cleavage of the CoH–CO bond in gas-phase CoH(CO)
functional: CCSD(T)//ωB97X-D3(BJ)
remark: not checked against measurements; spin-contaminated
BDE at 0 K: 1.58 eV

the gas-phase dissociation ClNO2 → NO2 + Cl
functional: B2GP-PLYP-D3(BJ)//ωB97X-D3(BJ)
remark: not checked against measurements
BDE at 0 K: 1.32 eV

gas-phase dissociation SiH2(OMe) → SiH(OMe) + H
functional: r2SCAN-D4//ωB97X-D3(BJ)
remark: not checked against measurements
BDE at 0 K: 2.55 eV

splitting of a free ScH2(NH2) molecule into neutral ScH(NH2) and H fragments
functional: B2GP-PLYP-D3(BJ)//ωB97X-D3(BJ)
remark: not checked against measurements
BDE at 0 K: 3.07 eV